Relaxed structures from a DFT study of the etch step (*Ge)2GeBr2 + HBr(g) → (*Ge)GeBr3 + *GeH (HBr breaking the Ge-Ge back bond; once the site has reacted with 1 HBr) on Ge(100)-(2×1), with one Br on each dimer atom

They can include metastable forms, forms that only their symmetry keeps from distorting, and reference structures, such as a clean host or a free molecule. Many lattices were held, and may come from another functional. Learned potentials proposed many of the starting structures, and made any amorphous part.

A slab (9 Br, 56 Ge and 17 H atoms), relaxed in r2SCAN+rVV10 with the first 32 atoms held:
82
Lattice="11.3135 0 0 0 11.3135 0 0 0 25" pbc="T T F"
H 3.677 0.849 6.007
H 9.331 0.846 6
H 4.808 1.98 6.007
H 10.467 1.982 6
H 0.846 3.674 6
H 6.505 3.677 6.007
H 1.982 4.811 6
H 7.637 4.808 6.007
H 3.674 6.503 6
H 9.334 6.505 6.007
H 4.811 7.639 6
H 10.465 7.637 6.007
H 0.849 9.334 6.007
H 6.503 9.331 6
H 1.98 10.465 6.007
H 7.639 10.467 6
Ge 2.828 0 6.937
Ge 8.485 0 6.937
Ge 0 2.828 6.937
Ge 5.657 2.828 6.937
Ge 2.828 5.657 6.937
Ge 8.485 5.657 6.937
Ge 0 8.485 6.937
Ge 5.657 8.485 6.937
Ge 1.414 1.414 8.352
Ge 7.071 1.414 8.352
Ge 4.243 4.243 8.352
Ge 9.899 4.243 8.352
Ge 1.414 7.071 8.352
Ge 7.071 7.071 8.352
Ge 4.243 9.899 8.352
Ge 9.899 9.899 8.352
Ge 5.669 11.3 9.749
Ge 11.297 0.018 9.759
Ge 8.51 2.809 9.765
Ge 2.817 2.853 9.764
Ge 0.009 5.65 9.766
Ge 5.636 5.677 9.774
Ge 2.853 8.461 9.768
Ge 8.464 8.484 9.762
Ge 4.256 1.42 11.11
Ge 7.077 4.24 11.114
Ge 9.874 7.05 11.14
Ge 1.413 9.896 11.1
Ge 9.908 1.415 11.247
Ge 1.449 4.289 11.233
Ge 7.034 9.869 11.207
Ge 4.238 7.066 11.275
Ge 5.701 2.809 12.502
Ge 0.009 8.468 12.478
Ge 2.84 11.31 12.472
Ge 0.05 2.866 12.646
Ge 8.456 5.628 12.555
Ge 8.474 11.243 12.622
Ge 5.631 8.501 12.728
Ge 2.843 5.669 12.772
Ge 7.019 1.337 13.964
Ge 1.499 1.403 13.962
Ge 9.926 4.291 14.02
Ge 9.934 9.825 13.966
Ge 4.347 4.137 14.054
Ge 7.116 7.053 14.069
Ge 1.347 7.176 14.092
Ge 4.122 9.952 14.07
Ge 8.241 3.003 15.204
H 7.121 4.087 15.206
Ge 0.425 10.922 15.172
Ge 5.132 0.485 15.293
Ge 3.367 2.285 15.303
Ge 10.785 6.188 15.321
Ge 9.014 7.994 15.31
Ge 2.16 9.148 15.347
Ge 5.727 5.612 15.489
Br 3.88 6.751 16.353
Br 11.221 0.383 17.272
Br 8.506 2.442 17.404
Br 2.925 2.9 17.479
Br 11.291 5.598 17.49
Br 8.618 8.717 17.46
Br 5.63 11.182 17.455
Br 6.742 5.416 17.574
Br 2.218 9.084 17.68

A slab (9 Br, 56 Ge and 17 H atoms), relaxed in r2SCAN+rVV10 with the first 32 atoms held:
82
Lattice="11.3135 0 0 0 11.3135 0 0 0 27.5" pbc="T T F"
H 3.677 0.849 6.007
H 9.331 0.846 6
H 4.808 1.98 6.007
H 10.467 1.982 6
H 0.846 3.674 6
H 6.505 3.677 6.007
H 1.982 4.811 6
H 7.637 4.808 6.007
H 3.674 6.503 6
H 9.334 6.505 6.007
H 4.811 7.639 6
H 10.465 7.637 6.007
H 0.849 9.334 6.007
H 6.503 9.331 6
H 1.98 10.465 6.007
H 7.639 10.467 6
Ge 2.828 0 6.937
Ge 8.485 0 6.937
Ge 0 2.828 6.937
Ge 5.657 2.828 6.937
Ge 2.828 5.657 6.937
Ge 8.485 5.657 6.937
Ge 0 8.485 6.937
Ge 5.657 8.485 6.937
Ge 1.414 1.414 8.352
Ge 7.071 1.414 8.352
Ge 4.243 4.243 8.352
Ge 9.899 4.243 8.352
Ge 1.414 7.071 8.352
Ge 7.071 7.071 8.352
Ge 4.243 9.899 8.352
Ge 9.899 9.899 8.352
Ge 5.668 11.301 9.75
Ge 11.296 0.019 9.758
Ge 8.505 2.813 9.764
Ge 2.818 2.853 9.764
Ge 0.008 5.651 9.765
Ge 5.635 5.678 9.773
Ge 2.851 8.462 9.767
Ge 8.465 8.484 9.764
Ge 4.255 1.422 11.111
Ge 7.075 4.245 11.116
Ge 9.874 7.051 11.143
Ge 1.411 9.896 11.099
Ge 9.904 1.417 11.243
Ge 1.448 4.29 11.23
Ge 7.036 9.871 11.208
Ge 4.239 7.068 11.273
Ge 5.694 2.816 12.504
Ge 0.01 8.468 12.481
Ge 2.837 11.31 12.468
Ge 0.043 2.87 12.643
Ge 8.452 5.634 12.559
Ge 8.47 11.249 12.622
Ge 5.631 8.503 12.728
Ge 2.841 5.671 12.77
Ge 7.012 1.341 13.963
Ge 1.498 1.409 13.955
Ge 9.922 4.295 14.022
Ge 9.934 9.832 13.965
Ge 4.344 4.144 14.056
Ge 7.115 7.059 14.076
Ge 1.353 7.181 14.095
Ge 4.117 9.952 14.068
Ge 8.24 3.001 15.209
H 7.114 4.091 15.211
Ge 0.423 10.932 15.172
Ge 5.127 0.485 15.29
Ge 3.366 2.289 15.298
Ge 10.79 6.189 15.32
Ge 9.022 7.998 15.31
Ge 2.154 9.157 15.351
Ge 5.73 5.611 15.494
Br 3.879 6.754 16.35
Br 11.225 0.398 17.271
Br 8.496 2.43 17.41
Br 2.932 2.9 17.477
Br 11.293 5.595 17.489
Br 8.63 8.717 17.463
Br 5.623 11.175 17.451
Br 6.735 5.415 17.586
Br 2.21 9.083 17.683

A slab (10 Br, 56 Ge and 18 H atoms), relaxed in r2SCAN+rVV10 with the first 32 atoms held:
84
Lattice="11.3135 0 0 0 11.3135 0 0 0 27.5" pbc="T T F"
H 3.677 0.849 6.007
H 9.331 0.846 6
H 4.808 1.98 6.007
H 10.467 1.982 6
H 0.846 3.674 6
H 6.505 3.677 6.007
H 1.982 4.811 6
H 7.637 4.808 6.007
H 3.674 6.503 6
H 9.334 6.505 6.007
H 4.811 7.639 6
H 10.465 7.637 6.007
H 0.849 9.334 6.007
H 6.503 9.331 6
H 1.98 10.465 6.007
H 7.639 10.467 6
Ge 2.828 0 6.937
Ge 8.485 0 6.937
Ge 0 2.828 6.937
Ge 5.657 2.828 6.937
Ge 2.828 5.657 6.937
Ge 8.485 5.657 6.937
Ge 0 8.485 6.937
Ge 5.657 8.485 6.937
Ge 1.414 1.414 8.352
Ge 7.071 1.414 8.352
Ge 4.243 4.243 8.352
Ge 9.899 4.243 8.352
Ge 1.414 7.071 8.352
Ge 7.071 7.071 8.352
Ge 4.243 9.899 8.352
Ge 9.899 9.899 8.352
Ge 11.303 0.014 9.758
Ge 2.828 2.842 9.761
Ge 8.502 2.818 9.764
Ge 5.632 5.69 9.769
Ge 11.305 5.654 9.766
Ge 2.856 8.464 9.767
Ge 8.457 8.494 9.766
Ge 5.671 11.29 9.755
Ge 4.26 1.405 11.118
Ge 7.075 4.267 11.109
Ge 9.848 7.058 11.148
Ge 1.43 9.901 11.105
Ge 9.893 1.403 11.229
Ge 1.448 4.284 11.197
Ge 7.032 9.866 11.239
Ge 4.253 7.086 11.28
Ge 5.712 2.815 12.476
Ge 0.009 8.471 12.458
Ge 2.871 11.284 12.509
Ge 0.046 2.848 12.59
Ge 8.403 5.67 12.593
Ge 8.461 11.261 12.646
Ge 2.841 5.667 12.716
Ge 5.64 8.502 12.796
Ge 1.459 1.376 13.926
Ge 9.931 4.286 13.934
Ge 7.023 1.393 13.985
Ge 4.308 4.116 13.985
Ge 1.383 7.182 14.045
Ge 9.926 9.806 13.958
Ge 7.041 7.029 14.233
Ge 4.167 9.967 14.178
Ge 3.283 2.305 15.247
Ge 8.276 3.078 15.202
H 7.188 4.199 15.247
Ge 10.85 6.13 15.241
Ge 0.417 10.893 15.174
Ge 5.123 0.61 15.326
Ge 9.091 7.922 15.299
Ge 2.164 9.133 15.353
Ge 5.522 5.539 15.567
Br 3.379 6.206 16.342
Br 5.612 8.571 17.198
Br 11.201 0.279 17.295
Br 8.861 2.707 17.382
Br 2.708 2.792 17.421
Br 0.025 5.569 17.424
H 7.021 8.866 17.404
Br 5.774 0.677 17.542
Br 9.149 8.565 17.553
Br 6.291 5.01 17.684
Br 2.252 9.034 17.675

A slab (10 Br, 56 Ge and 18 H atoms), relaxed in r2SCAN+rVV10 with the first 32 atoms held:
84
Lattice="11.3135 0 0 0 11.3135 0 0 0 27.5" pbc="T T F"
H 3.677 0.849 6.007
H 9.331 0.846 6
H 4.808 1.98 6.007
H 10.467 1.982 6
H 0.846 3.674 6
H 6.505 3.677 6.007
H 1.982 4.811 6
H 7.637 4.808 6.007
H 3.674 6.503 6
H 9.334 6.505 6.007
H 4.811 7.639 6
H 10.465 7.637 6.007
H 0.849 9.334 6.007
H 6.503 9.331 6
H 1.98 10.465 6.007
H 7.639 10.467 6
Ge 2.828 0 6.937
Ge 8.485 0 6.937
Ge 0 2.828 6.937
Ge 5.657 2.828 6.937
Ge 2.828 5.657 6.937
Ge 8.485 5.657 6.937
Ge 0 8.485 6.937
Ge 5.657 8.485 6.937
Ge 1.414 1.414 8.352
Ge 7.071 1.414 8.352
Ge 4.243 4.243 8.352
Ge 9.899 4.243 8.352
Ge 1.414 7.071 8.352
Ge 7.071 7.071 8.352
Ge 4.243 9.899 8.352
Ge 9.899 9.899 8.352
Ge 11.296 0.019 9.759
Ge 8.507 2.811 9.763
Ge 2.82 2.853 9.763
Ge 0.011 5.65 9.763
Ge 5.633 5.68 9.772
Ge 2.851 8.464 9.769
Ge 8.464 8.486 9.763
Ge 5.667 11.301 9.754
Ge 4.252 1.424 11.114
Ge 7.074 4.245 11.108
Ge 9.879 7.054 11.135
Ge 1.412 9.898 11.103
Ge 9.905 1.417 11.244
Ge 1.45 4.289 11.23
Ge 7.036 9.868 11.214
Ge 4.241 7.071 11.276
Ge 2.835 0.001 12.476
Ge 5.695 2.823 12.502
Ge 8.46 5.631 12.541
Ge 0.005 8.473 12.482
Ge 0.047 2.87 12.642
Ge 8.469 11.251 12.624
Ge 5.631 8.499 12.742
Ge 2.84 5.676 12.77
Ge 7.013 1.35 13.961
Ge 1.496 1.414 13.965
Ge 9.931 4.304 14.008
Ge 9.935 9.839 13.972
Ge 4.342 4.15 14.054
Ge 7.138 7.048 14.067
Ge 1.354 7.189 14.092
Ge 4.124 9.964 14.078
Ge 8.26 3.003 15.194
H 7.136 4.097 15.215
Ge 0.422 10.936 15.183
Ge 5.133 0.501 15.301
Ge 3.365 2.3 15.303
Ge 10.795 6.195 15.316
Ge 9.024 7.998 15.309
Ge 2.156 9.165 15.35
Ge 5.749 5.6 15.483
Br 3.995 6.893 16.322
Br 11.224 0.332 17.305
Br 8.562 2.422 17.386
Br 2.91 2.923 17.474
Br 11.286 5.593 17.484
Br 8.527 8.645 17.462
Br 5.616 11.182 17.458
Br 6.641 5.277 17.623
Br 2.21 9.058 17.68
H 5.706 7.408 18.903
Br 5.494 8.289 20.008

A slab (10 Br, 56 Ge and 18 H atoms), relaxed in r2SCAN+rVV10 with the first 32 atoms held:
84
Lattice="11.3135 0 0 0 11.3135 0 0 0 27.5" pbc="T T F"
H 3.677 0.849 6.007
H 9.331 0.846 6
H 4.808 1.98 6.007
H 10.467 1.982 6
H 0.846 3.674 6
H 6.505 3.677 6.007
H 1.982 4.811 6
H 7.637 4.808 6.007
H 3.674 6.503 6
H 9.334 6.505 6.007
H 4.811 7.639 6
H 10.465 7.637 6.007
H 0.849 9.334 6.007
H 6.503 9.331 6
H 1.98 10.465 6.007
H 7.639 10.467 6
Ge 2.828 0 6.937
Ge 8.485 0 6.937
Ge 0 2.828 6.937
Ge 5.657 2.828 6.937
Ge 2.828 5.657 6.937
Ge 8.485 5.657 6.937
Ge 0 8.485 6.937
Ge 5.657 8.485 6.937
Ge 1.414 1.414 8.352
Ge 7.071 1.414 8.352
Ge 4.243 4.243 8.352
Ge 9.899 4.243 8.352
Ge 1.414 7.071 8.352
Ge 7.071 7.071 8.352
Ge 4.243 9.899 8.352
Ge 9.899 9.899 8.352
Ge 11.296 0.018 9.758
Ge 8.505 2.809 9.763
Ge 2.823 2.853 9.762
Ge 0.014 5.647 9.759
Ge 5.633 5.681 9.772
Ge 2.85 8.464 9.771
Ge 8.463 8.488 9.762
Ge 5.666 11.301 9.758
Ge 4.256 1.431 11.121
Ge 7.073 4.243 11.106
Ge 9.885 7.057 11.122
Ge 1.412 9.9 11.105
Ge 9.904 1.414 11.243
Ge 1.454 4.287 11.223
Ge 7.029 9.861 11.22
Ge 4.244 7.074 11.278
Ge 2.838 0.003 12.477
Ge 5.69 2.838 12.516
Ge 8.48 5.623 12.519
Ge 0 8.473 12.481
Ge 0.06 2.86 12.63
Ge 8.46 11.254 12.624
Ge 2.834 5.679 12.761
Ge 5.64 8.483 12.76
Ge 1.488 1.402 13.971
Ge 7.019 1.365 13.971
Ge 9.953 4.303 13.984
Ge 9.916 9.83 13.971
Ge 4.32 4.167 14.062
Ge 7.158 7.003 14.059
Ge 1.354 7.19 14.085
Ge 4.119 9.959 14.078
Ge 8.289 3.022 15.189
H 7.18 4.129 15.213
Ge 0.396 10.924 15.183
Ge 5.125 0.511 15.284
Ge 3.349 2.303 15.302
Ge 10.806 6.188 15.308
Ge 9.02 7.973 15.305
Ge 2.141 9.168 15.341
Ge 5.745 5.584 15.486
Br 4.193 7.147 16.248
Br 11.144 0.235 17.317
Br 8.684 2.53 17.384
Br 2.859 2.861 17.484
Br 0.007 5.602 17.474
Br 8.462 8.525 17.47
Br 5.659 11.237 17.459
Br 6.329 5.005 17.651
Br 2.202 9.057 17.675
H 5.652 1.999 19.125
Br 5.978 2.547 20.403

A slab (10 Br, 56 Ge and 18 H atoms), relaxed in r2SCAN+rVV10 with the first 32 atoms held:
84
Lattice="11.3135 0 0 0 11.3135 0 0 0 27.5" pbc="T T F"
H 3.677 0.849 6.007
H 9.331 0.846 6
H 4.808 1.98 6.007
H 10.467 1.982 6
H 0.846 3.674 6
H 6.505 3.677 6.007
H 1.982 4.811 6
H 7.637 4.808 6.007
H 3.674 6.503 6
H 9.334 6.505 6.007
H 4.811 7.639 6
H 10.465 7.637 6.007
H 0.849 9.334 6.007
H 6.503 9.331 6
H 1.98 10.465 6.007
H 7.639 10.467 6
Ge 2.828 0 6.937
Ge 8.485 0 6.937
Ge 0 2.828 6.937
Ge 5.657 2.828 6.937
Ge 2.828 5.657 6.937
Ge 8.485 5.657 6.937
Ge 0 8.485 6.937
Ge 5.657 8.485 6.937
Ge 1.414 1.414 8.352
Ge 7.071 1.414 8.352
Ge 4.243 4.243 8.352
Ge 9.899 4.243 8.352
Ge 1.414 7.071 8.352
Ge 7.071 7.071 8.352
Ge 4.243 9.899 8.352
Ge 9.899 9.899 8.352
Ge 0.04 5.631 9.745
Ge 5.655 0.021 9.768
Ge 11.297 0.013 9.761
Ge 8.493 2.808 9.764
Ge 2.822 2.851 9.778
Ge 5.623 5.676 9.768
Ge 2.846 8.45 9.76
Ge 8.469 8.5 9.761
Ge 7.065 4.253 11.108
Ge 9.944 7.068 11.074
Ge 1.421 9.884 11.096
Ge 9.901 1.419 11.235
Ge 4.255 1.465 11.18
Ge 7.037 9.904 11.201
Ge 1.432 4.257 11.255
Ge 4.207 7.042 11.271
Ge 8.538 5.647 12.421
Ge 0.039 8.444 12.492
Ge 2.833 11.287 12.479
Ge 5.699 2.895 12.607
Ge 5.626 8.497 12.649
Ge 8.468 11.291 12.636
Ge 0.021 2.836 12.677
Ge 2.794 5.651 12.807
Ge 7.14 7.025 13.847
Ge 9.911 9.798 13.927
Ge 1.434 1.308 13.98
Ge 7.044 1.408 14.018
Ge 9.862 4.29 13.988
Ge 4.151 9.909 14.04
Ge 4.22 4.144 14.2
Ge 1.323 7.128 14.17
H 6.303 5.894 14.453
Ge 8.921 7.977 15.212
Ge 0.404 10.791 15.213
Ge 5.168 0.444 15.253
Ge 3.299 2.12 15.325
Ge 8.174 3.13 15.297
Ge 10.657 6.192 15.302
Ge 2.227 9.088 15.354
H 7.092 4.208 15.525
Ge 4.645 5.339 16.356
Br 5.414 7.512 16.617
Br 2.439 5.485 17.009
Br 8.815 2.49 17.403
Br 8.539 8.651 17.381
Br 5.786 11.217 17.408
Br 11.064 11.244 17.364
Br 2.663 2.051 17.543
Br 10.621 5.678 17.566
Br 2.483 9.001 17.647
Br 5.705 4.168 18.025

A slab (10 Br, 56 Ge and 18 H atoms), relaxed in r2SCAN+rVV10 with the first 32 atoms held:
84
Lattice="11.3135 0 0 0 11.3135 0 0 0 27.5" pbc="T T F"
H 3.677 0.848 6.007
H 9.331 0.846 6
H 4.808 1.98 6.007
H 10.467 1.982 6
H 0.846 3.674 6
H 6.505 3.677 6.007
H 1.982 4.811 6
H 7.637 4.808 6.007
H 3.674 6.503 6
H 9.334 6.505 6.007
H 4.811 7.639 6
H 10.465 7.637 6.007
H 0.848 9.334 6.007
H 6.503 9.331 6
H 1.98 10.465 6.007
H 7.639 10.467 6
Ge 2.828 0 6.937
Ge 8.485 0 6.937
Ge 0 2.828 6.937
Ge 5.657 2.828 6.937
Ge 2.828 5.657 6.937
Ge 8.485 5.657 6.937
Ge 0 8.485 6.937
Ge 5.657 8.485 6.937
Ge 1.414 1.414 8.352
Ge 7.071 1.414 8.352
Ge 4.243 4.243 8.352
Ge 9.899 4.243 8.352
Ge 1.414 7.071 8.352
Ge 7.071 7.071 8.352
Ge 4.243 9.899 8.352
Ge 9.899 9.899 8.352
Ge 5.683 11.272 9.749
Ge 11.301 0.015 9.764
Ge 2.816 2.842 9.764
Ge 8.505 2.82 9.766
Ge 5.639 5.69 9.77
Ge 11.293 5.657 9.771
Ge 2.866 8.465 9.761
Ge 8.466 8.488 9.779
Ge 4.247 1.368 11.081
Ge 7.062 4.25 11.114
Ge 1.432 9.889 11.098
Ge 9.895 1.412 11.239
Ge 1.409 4.272 11.205
Ge 9.85 7.056 11.187
Ge 4.275 7.106 11.275
Ge 7.06 9.876 11.256
Ge 5.669 2.774 12.428
Ge 0.033 8.477 12.485
Ge 2.867 11.273 12.498
Ge 0.019 2.846 12.645
Ge 8.419 5.615 12.619
Ge 2.818 5.683 12.65
Ge 8.481 11.287 12.68
Ge 5.667 8.517 12.815
Ge 1.515 1.404 13.934
Ge 4.294 4.176 13.854
Ge 7.023 1.442 13.992
Ge 9.902 4.27 14.035
Ge 1.411 7.156 14.048
Ge 10.014 9.881 13.985
Ge 7.174 7.096 14.215
Ge 4.186 9.988 14.174
H 5.418 5.021 14.459
Ge 3.336 2.397 15.216
Ge 0.532 10.908 15.225
Ge 5.118 0.655 15.309
Ge 8.178 3.129 15.305
Ge 10.874 6.147 15.27
Ge 9.202 8.021 15.332
Ge 2.231 9.079 15.36
H 7.094 4.201 15.55
Ge 6.016 6.67 16.391
Br 3.866 5.863 16.681
Br 5.838 8.876 17.033
Br 0.105 0.235 17.386
Br 8.845 2.47 17.398
Br 2.643 2.776 17.381
Br 0.094 5.546 17.432
Br 9.279 8.684 17.542
Br 5.63 0.7 17.574
Br 2.319 8.802 17.65
Br 7.243 5.63 18.033
